Calculated properties

intermediate local minimum on the potential energy surface for the gas-phase addition MoO<sub>2</sub>Cl<sub>2</sub> + NH<sub>3</sub> → Mo(NH<sub>2</sub>O)(OH)Cl<sub>2</sub>, singlet, whose only reacting bonds are the old H-N and the new N-O by PW6B95-D3(BJ)//ωB97X-D3(BJ) (remark: not checked against measurements) -> enthalpy relative to the separated reactants at 298 K 254.1 kJ/mol
entrance-channel complex of the gas-phase TiCl<sub>4</sub> + CH<sub>3</sub> → TiCl<sub>3</sub> + CH<sub>3</sub>Cl abstraction, doublet by r2SCAN-D4//ωB97X-D3(BJ) (remark: not checked against measurements) -> enthalpy relative to the separated reactants at 298 K -3.5 kJ/mol
reactant complex of the gas-phase reaction HfCpCl3 + Si(OH)(NH2)3 → Hf(OSi(NH2)3)CpCl2 + HCl, singlet; second reactant: a molecular model of a silanol on nitride; surface modeled: silicon nitride by PW6B95-D3(BJ)//ωB97X-D3(BJ) (remark: not checked against measurements) -> enthalpy relative to the separated reactants at 298 K -109.0 kJ/mol
reactant complex of the gas-phase oxygen transfer RhCl(CO) + N2O → RhOCl(CO) + N2, triplet by PW6B95-D3(BJ)//ωB97X-D3(BJ) (remark: not checked against measurements) -> enthalpy relative to the separated reactants at 298 K -22.3 kJ/mol
silylation intermediate (RhCl(CO)<sub>2</sub> + SiH<sub>2</sub>Cl<sub>2</sub> → Rh(SiHCl<sub>2</sub>)(CO)<sub>2</sub> + HCl, gas phase), singlet, whose only reacting bonds are the old Rh-Cl and the new Rh-Si by PW6B95-D3(BJ)//ωB97X-D3(BJ) (remark: not checked against measurements) -> enthalpy relative to the separated reactants at 298 K -83.3 kJ/mol
product complex of the gas-phase protolysis Rh(acac)(cod) + HCl → Rh(cod)Cl + Hacac, singlet; Hacac: acetylacetone (enol), acac: acetylacetonate, cod: 1,5-cyclooctadiene by PBE0-D3(BJ)//ωB97X-D3(BJ) (remark: not checked against measurements) -> enthalpy relative to the separated reactants at 298 K -50.2 kJ/mol
product complex of the gas-phase oxygen transfer Ir(EtCp) + N2O → IrO(EtCp) + N2, triplet by PW6B95-D3(BJ)//ωB97X-D3(BJ) (remark: not checked against measurements; strong spin-orbit coupling is left out) -> enthalpy relative to the separated reactants at 298 K -354.5 kJ/mol
the reactant complex of the gas-phase ligand exchange Pt(MeCp)(CH3)3 + AlCl3 → Pt(MeCp)(CH3)2Cl + Al(CH3)Cl2, singlet by ωB97M-V//ωB97X-D3(BJ) (remark: not checked against measurements) -> enthalpy relative to the separated reactants at 298 K -53.0 kJ/mol
the reactant complex of the gas-phase ligand exchange Ti(N(CH3)2)4 + AlCl3 → Ti(N(CH3)2)3Cl + Al(N(CH3)2)Cl2, singlet by ωB97M-V//ωB97X-D3(BJ) (remark: not checked against measurements) -> enthalpy relative to the separated reactants at 298 K -189.9 kJ/mol
the reactant complex of the gas-phase ligand exchange SiCl(CH3)3 + AlH3 → SiH(CH3)3 + AlH2Cl, singlet by r2SCAN-D4//ωB97X-D3(BJ) (remark: not checked against measurements) -> enthalpy relative to the separated reactants at 298 K -49.0 kJ/mol
gas-phase RhCl(CO)<sub>2</sub> + Si<sub>2</sub>H<sub>6</sub> ligand-exchange product complex before dissociation into RhH(CO)<sub>2</sub> and SiH<sub>3</sub>SiH<sub>2</sub>Cl, singlet by PBE0-D3(BJ)//ωB97X-D3(BJ) (remark: not checked against measurements) -> enthalpy relative to the separated reactants at 298 K -146.0 kJ/mol
intermediate of the gas-phase silylation Mo(CH2CHCH2)Cp(CO)2 + Si2H6 → Mo(SiH3)Cp(CO)2 + SiH3CH2CHCH2, singlet, whose only reacting bonds are the old Mo-C and the new Mo-Si, off the path by PBE0-D3(BJ)//ωB97X-D3(BJ) (remark: not checked against measurements) -> enthalpy relative to the separated reactants at 298 K 68.3 kJ/mol
encounter complex of ZrCl<sub>4</sub> and SiCl<sub>2</sub> preceding the gas-phase insertion that yields Zr(SiCl<sub>3</sub>)Cl<sub>3</sub>, singlet by ωB97M-V//ωB97X-D3(BJ) (remark: not checked against measurements) -> enthalpy relative to the separated reactants at 298 K -68.4 kJ/mol
gas-phase WOCl<sub>4</sub> + AlI<sub>3</sub> ligand-exchange product complex before dissociation into WOCl<sub>3</sub>I and AlClI<sub>2</sub>, singlet by PW6B95-D3(BJ)//ωB97X-D3(BJ) (remark: not checked against measurements) -> enthalpy relative to the separated reactants at 298 K -91.5 kJ/mol
product complex for the gas-phase abstraction reaction InF<sub>3</sub> + SiH<sub>3</sub> → InF<sub>2</sub> + SiH<sub>3</sub>F, doublet by PBE0-D3(BJ)//ωB97X-D3(BJ) (remark: not checked against measurements) -> enthalpy relative to the separated reactants at 298 K -231.3 kJ/mol
product complex of the gas-phase reaction Ru(C2H5)Cp(CO)2 + SiCl(OSiH3)3 → RuCpCl(CO)2 + Si(OSiH3)3(CH2CH3), singlet; second reactant: a molecular model of a chloride; surface modeled: silica by ωB97M-V//ωB97X-D3(BJ) (remark: not checked against measurements) -> enthalpy relative to the separated reactants at 298 K -39.8 kJ/mol